Simulation summary

1. La$_2$Zn$_2$BN$_3$ [Immm, #71]: DFT (r2SCAN) heat of formation -1.06 eV atom⁻¹
2. HfGa [Cmcm], no spin: DFT (r2SCAN) heat of formation -0.60 eV atom⁻¹
3. AgCuFeCrO4 [P2/m]: r²SCAN+U heat of formation -1.46 eV atom⁻¹
4. FeNiSi (iron nickel silicide) [P6$_3$/mmc, #194]: DFT (r2SCAN) heat of formation -0.34 eV atom⁻¹
5. CoZnB [Cmcm]: DFT (r2SCAN) heat of formation -0.15 eV atom⁻¹
6. NdTi$_5$Sb (neodymium titanium antimonide) [I4/mmm, #139]: DFT (r2SCAN) heat of formation -0.35 eV atom⁻¹
7. scandium monoboride (ScB) [R-3m, #166]: DFT (r2SCAN) heat of formation -0.65 eV atom⁻¹
8. V2AlAs3 [P63/mcm]: r²SCAN+rVV10 heat of formation -0.48 eV atom⁻¹